Simulation summary

We ran r²SCAN+U on B2BaMoO6(100) (#2) (terminated by a half-occupied layer of O over B, O, a half-occupied layer of O and BaMo) and found that its shift of the outer O atoms toward the vacuum, relative to the slab midplane is -1.88 Å.
When lithium calcium germanate(001) (#121) (terminated by a half-occupied layer of Li over 2 O) is calculated with r2SCAN meta-GGA, the shift of the outer Li atoms toward the vacuum, relative to the slab midplane is 0.05 Å.
When F4H8N2OV(010) (#33) (terminated by H over H (out of NH2), NH (out of NH2) and F) is calculated with r²SCAN+U+rVV10, the shift of the outer H atoms toward the vacuum, relative to the slab midplane is -1.28 Å.
When Cu2S2SeSn(100) (#36) (terminated by CuS over SnSe) is calculated with r2SCAN meta-GGA, the shift of the outer S atoms toward the vacuum, relative to the slab midplane is 0.04 Å and the shift of the outer Cu atoms toward the vacuum, relative to the slab midplane is -0.52 Å.
When AlCo4Mn3(101) (#139) (terminated by a half-occupied layer of Al over Co) is calculated with r2SCAN meta-GGA, the shift of the outer Al atoms toward the vacuum, relative to the slab midplane is -0.09 Å.
When B4Dy4F2O11(20-1) (#15) (terminated by BO (out of BOF) over F (out of BOF), O, O, O, B, DyO, Dy2O, DyO, B, O, O, O, BOF, BOF and O) is calculated with r2SCAN meta-GGA, the shift of the outer B atoms toward the vacuum, relative to the slab midplane is -0.41 Å and the shift of the outer O atoms toward the vacuum, relative to the slab midplane is -0.16 Å.
We ran r2SCAN meta-GGA on the (010) surface of Cu5Zn2Ga2 (C2/m) (ending in Cu5Zn2Ga2 over Cu5Zn2Ga2) and found that its shift of the outer Ga atoms toward the vacuum, relative to the slab midplane is 0.16 Å and its shift of the outer Zn atoms toward the vacuum, relative to the slab midplane is -0.03 Å.
We ran r2SCAN meta-GGA on the (010) surface of Sc2Mn2GeSiC (Cm) (ending in Sc2Mn2GeSiC over Sc2Mn2GeSiC) and found that its shift of the outer Sc atoms toward the vacuum, relative to the slab midplane is -0.27 Å, its shift of the outer Mn atoms toward the vacuum, relative to the slab midplane is 0.13 Å, its shift of the outer C atoms toward the vacuum, relative to the slab midplane is -0.23 Å, its shift of the outer Ge atoms toward the vacuum, relative to the slab midplane is 0.30 Å and its shift of the outer Si atoms toward the vacuum, relative to the slab midplane is 0.14 Å.
When AlHf2N(10-14) (#166) (terminated by Hf over AlN) is calculated with r2SCAN meta-GGA, the shift of the outer Hf atoms toward the vacuum, relative to the slab midplane is -0.26 Å.
When Nb7P4(31-3) (#12) (terminated by NbP over P) is calculated with r2SCAN meta-GGA, the shift of the outer Nb atoms toward the vacuum, relative to the slab midplane is -0.13 Å and the shift of the outer P atoms toward the vacuum, relative to the slab midplane is -0.02 Å.
When the (210) surface of SmRhZn (Pnma) (ending in Rh over Sm) is calculated with r2SCAN meta-GGA, the shift of the outer Rh atoms toward the vacuum, relative to the slab midplane is -0.24 Å.
When the (100) surface of Pd3Pt2Ag (P4/mmm) (ending in half a plane of Pt2Ag over 3 Pd) is calculated with r2SCAN meta-GGA, the shift of the outer Pt atoms toward the vacuum, relative to the slab midplane is -0.31 Å and the shift of the outer Ag atoms toward the vacuum, relative to the slab midplane is -0.05 Å.
We ran r²SCAN+rVV10 on C8H8CoN4O2S2(001) (#14) (terminated by HO over H) and found that its shift of the outer H atoms toward the vacuum, relative to the slab midplane is 0.07 Å and its shift of the outer O atoms toward the vacuum, relative to the slab midplane is 0.10 Å.
When the (311) surface of Gd2ZnO4 (C2/m) (ending in Gd2ZnO over 3 O) is calculated with r2SCAN meta-GGA, the shift of the outer Zn atoms toward the vacuum, relative to the slab midplane is -0.40 Å, the shift of the outer O atoms toward the vacuum, relative to the slab midplane is -0.08 Å and the shift of the outer Gd atoms toward the vacuum, relative to the slab midplane is -0.25 Å.
When C4MoTi3(01-12) (#166) (terminated by a half-occupied layer of C over a half-occupied layer of Ti, a half-occupied layer of C and TiMo) is calculated with r2SCAN meta-GGA, the shift of the outer C atoms toward the vacuum, relative to the slab midplane is -0.23 Å.
When Mg3Pt(10-11) (#194) (terminated by Mg over 2 Mg) is calculated with r2SCAN meta-GGA, the shift of the outer Mg atoms toward the vacuum, relative to the slab midplane is -0.34 Å.
When the (100) surface of RbK2PdF5 (P4/mbm) (ending in K over 2 F) is calculated with r2SCAN meta-GGA, the shift of the outer K atoms toward the vacuum, relative to the slab midplane is -0.15 Å.
When MnNaO4Rb2(100) (#11) (terminated by Na over 2 O) is calculated with r²SCAN+U, the shift of the outer Na atoms toward the vacuum, relative to the slab midplane is -0.15 Å.
We ran r2SCAN meta-GGA on Ga2OSc6(111) (#225) (terminated by a half-occupied layer of O over Sc3Ga) and found that its shift of the outer O atoms toward the vacuum, relative to the slab midplane is -0.30 Å.
When Na2O8P2V(110) (#14) (terminated by O over O and O) is calculated with r²SCAN+U, the shift of the outer O atoms toward the vacuum, relative to the slab midplane is -0.05 Å.
We ran r²SCAN+rVV10 on barium trisulfide(100) (#113) (terminated by S over BaS) and found that its shift of the outer S atoms toward the vacuum, relative to the slab midplane is 0.04 Å.
We ran r2SCAN meta-GGA on MgRh2Sc3(101) (#123) (terminated by Rh over Sc) and found that its shift of the outer Rh atoms toward the vacuum, relative to the slab midplane is -0.48 Å.
When the (10-11) surface of CeCo3B2 (P6/mmm) (ending in half a plane of Co over B) is calculated with r2SCAN meta-GGA, the shift of the outer Co atoms toward the vacuum, relative to the slab midplane is -0.33 Å.
When ordered Sr2Mg0.5Zn0.5(101) (#123) (terminated by Sr over Sr and MgZn) is calculated with r2SCAN meta-GGA, the shift of the outer Sr atoms toward the vacuum, relative to the slab midplane is 0.31 Å.
When AuK3Sn4(110) (#59) (terminated by a half-occupied layer of K over K and Sn) is calculated with r2SCAN meta-GGA, the shift of the outer K atoms toward the vacuum, relative to the slab midplane is -0.50 Å.
We ran r2SCAN meta-GGA on Ge2LaMgPd2(0001) (#164) (terminated by a half-occupied layer of La over Ge) and found that its shift of the outer La atoms toward the vacuum, relative to the slab midplane is -0.38 Å.
We ran r²SCAN+rVV10 on Ho5Sb3(0001) (#193) (terminated by a half-occupied layer of Ho over Ho3Sb3) and found that its shift of the outer Ho atoms toward the vacuum, relative to the slab midplane is -0.04 Å.
When the (010) surface of TiSi (Cmcm) (ending in Ti over Si) is calculated with r2SCAN meta-GGA, the shift of the outer Ti atoms toward the vacuum, relative to the slab midplane is -0.20 Å.
When the (11-2) surface of La6SiSe3S2 (C2/m) (ending in La6SiSe3S2 over La6SiSe3S2) is calculated with r²SCAN+rVV10, the shift of the outer Se atoms toward the vacuum, relative to the slab midplane is 0.11 Å, the shift of the outer S atoms toward the vacuum, relative to the slab midplane is 0.00 Å and the shift of the outer Si atoms toward the vacuum, relative to the slab midplane is 0.08 Å.
When the (010) surface of InTeCl (P21/c) (ending in Cl over In) is calculated with r²SCAN+rVV10, the shift of the outer Cl atoms toward the vacuum, relative to the slab midplane is 0.58 Å.
We ran r2SCAN meta-GGA on AlMg4(001) (#71) (terminated by Mg over Mg and Al) and found that its shift of the outer Mg atoms toward the vacuum, relative to the slab midplane is -0.03 Å.
We ran r2SCAN meta-GGA on MgY3Zn4(0001) (#166) (terminated by a half-occupied layer of Mg over Zn) and found that its shift of the outer Mg atoms toward the vacuum, relative to the slab midplane is -0.32 Å.